Simulation summary

MS-B86bl run on OsFe2ZrB2 (No. 65) (remark: doubtful: the cell and its end members may not have kept one structure) finished: ΔH_mix relative to ZrFe3B2 (P6/mmm) and ZrOs3B2 (P6/mmm) = -26.46 meV per atom